Calculated properties

According to r2SCAN, Ag2PdSe2 (Immm) has an atomic volume of 19.8 Å³ per atom.

At the PBEsol level, hexagonal lanthanum sesquioxide (No. 164) (-2% biaxial strain in the (11-20) plane) shows a lowest q = 0 optical phonon frequency ν_opt (minus sign if imaginary) of 107.7 cm-1, a mean high-frequency relative permittivity of 4.922 and a directionally averaged long-wavelength refractive index of 2.219. Experiment gives unstrained La2O3 (P-3m1) an electronic permittivity of 4 (refractive index squared) and a refractive index of 2.03 (at 589 nm).

According to PBEsol, W8Pt (I4/mmm) (remark: without LO-TO splitting) has an ω_max(Γ) of 204 cm-1.

According to PBEsol, tetragonal La2Au4AgSn3 (No. 115) has a theoretical band gap of 0.00 eV.

According to r2SCAN, tetragonal CoAg (No. 129) (remark: doubtful: it relaxed to a cell whose proportions differ from the given one's by over 8%; without LO-TO splitting) has an ω_max(Γ) of 273 cm-1.

At the rev-vdW-DF2 level, trigonal ReTi2S2Se4 (No. 156) shows an atomic volume of 21.1 Å³ per atom.

At the r²SCAN+rVV10 level, La4SnPbO10 (P2/m) (+1.5% uniaxial strain along [010]) shows an atomic volume of 13.8 Å³ per atom.

According to r2SCAN, NaCaLuH6 (P-6) (-0.8% biaxial strain in the (11-20) plane) (remark: doubtful) has a direction-averaged hole mass mh (harmonic mean) of 1.762 mₑ.

According to r²SCAN+D3(BJ), triclinic C15H10O2 (No. 2) (at 2 GPa) (remark: doubtful) has a shortest O nearest-neighbour distance of 1.020 Å.

According to SCAN+rVV10, Rb2TiWN4 (I-4) has an electron effective mass m* of 0.56 mₑ.

At the DD-r²SCANH level, triclinic C10H10O4S2 (No. 2) (at 8 GPa) shows a theoretical smallest direct gap of 4.759 eV.

According to PBEsol+DMFT, orthorhombic PtRu5Al6 (No. 65) has a largest lasting magnetic moment of any d shell in the paramagnetic regime of 0.114 Bohr magnetons, a maximum instantaneous local moment of a d shell of 1.389 Bohr magnetons and a quasi-particle mass in units of the bare band mass of 1.165.

According to PBEsol, hexagonal CaNi3Si2 (No. 191) (+2% biaxial strain in the (10-10) plane, other dimensions held) has a density of states within about 0.2 eV of the Fermi energy of 0.644 states/eV per atom, a total energy per atom referenced to zero strain of 11.63 meV per atom and a mean in-plane stress σ∥ (positive = tensile) of 6.637 GPa.

At the MACE-MPA-0 (machine-learned potential) level, rhombohedral BiAlO3 (+1% biaxial strain in the (10-10) plane) shows an atomic volume of 11.8 Å³ per atom.

At the HISS level, monoclinic CoNi4Cu3 (No. 10) (remark: doubtful) shows an atomic volume of 12.0 Å³ per atom.

At the PET-OMAD-S (machine-learned potential) level, Pt3Cu2 (R-3m) (at 10 GPa) shows an atomic volume of 13.2 Å³ per atom.

At the PBEsol+DMFT level, monoclinic CuGeF4 (No. 15) (on the lattice of MnGeF4) shows a largest lasting magnetic moment of any d shell in the paramagnetic regime of 0.977 Bohr magnetons and a maximum instantaneous local moment of a d shell of 0.993 Bohr magnetons.

According to r2SCAN, orthorhombic Ti3NbCN3 (No. 38) has a bulk elastic modulus of 293 GPa.

According to PBEsol, tetragonal SnGeSi6 (No. 82) (-1.2% biaxial strain in the (100) plane) has an atomic volume of 21.6 Å³ per atom.

At the HSE06 level, rhombohedral Ru2Ge3 (No. 167) (-0.5% biaxial strain in the (10-10) plane) shows a theoretical smallest direct gap of 1.041 eV, a total energy per atom referenced to zero strain of 0.770 meV per atom and a mean in-plane stress σ∥ (positive = tensile) of -1.391 GPa. In experiments on unstrained Ru2Ge3 (tetragonal (high-temperature), P-4c2), the band gap is 0.34 eV (high-temperature phase, from resistivity, resistivity vs temperature).

At the PBEsol level, tetragonal Ga3Al2N2Sb3 (No. 119) shows a mass density of 5.464 g/cm³, a mean nearest-neighbour (NN) spacing of 2.245 Å, a lattice parameter a of 3.700 Å, a c-axis length of 29.14 Å and an average distance from the N site to its 4 nearest neighbors of 2.029 Å.

At the PBEsol level, FeRu3 (Pmm2) (remark: without LO-TO splitting) shows an ω_max(Γ) of 279 cm-1.

According to HLE17, tetragonal hafnium monosulfide (No. 109) has a theoretical smallest direct gap of 0.218 eV.

According to BEEF-vdW, orthorhombic Sr2Ni2Al (No. 71) has an atomic volume of 23.7 Å³ per atom.

At the HSE06 level, Ni5Al3 (P3m1) (spins ferromagnetic) (remark: doubtful: it includes the strain energy of another functional's geometry) shows a ΔEf of -0.17 eV atom⁻¹.

According to r2SCAN, TaV5O12 (C2/m) has a ΔEf of -2.77 eV atom⁻¹.

According to PBEsol, orthorhombic CsRb3P2Br10 (No. 25) (at 1.5 GPa) has a theoretical band gap of 2.02 eV.

According to r²SCAN+D3(BJ), monoclinic C10H2Cl2O2S2 (No. 14) has a theoretical band gap of 0.89 eV.

According to r2SCAN, tetragonal CuPt4Ni3 (No. 139) has a ΔEf of -0.14 eV atom⁻¹.

According to HSE06+D3(BJ), Ag2S3 (R-3m) (at 5 GPa) has a density of states within about 0.2 eV of the Fermi energy of 0.266 states/eV per atom.

According to TM, monoclinic Ni2Cu3Pt3Al2 (No. 6) has a density of states within about 0.2 eV of the Fermi energy of 0.667 states/eV per atom, a spin polarisation in the vicinity of the Fermi level of -34.48 % and a maximum local spin moment of 0.618 Bohr magnetons.

At the MACE-MPA-0 (machine-learned potential) level, orthorhombic Na2Rb2TeSe (No. 74) (remark: without LO-TO splitting) shows an ω_max(Γ) of 156 cm-1.